First-principles data

Task: estimate the SCAN result for ordered Ga0.75Al0.25Sb (Cm, no. 8) (remark: doubtful: the gap is so narrow that the bands may be crossed or inverted).
Answer: theoretical band gap Eg 0.1 eV

Q: What does r2SCANh give for YAgSeS (P3m1, no. 156)?
A: The theoretical band gap Eg is 2.7 eV.

Task: estimate the HISS+SOC result for KC2O2 (C2/m, no. 12).
Answer: theoretical band gap Eg 4.6 eV

Task: estimate the LDA result for BiSeI (P21/m).
Answer: theoretical band gap Eg 1.1 eV
Measurements on BiSeI (Pnma) find an optical gap of 1.28 eV (optical absorption).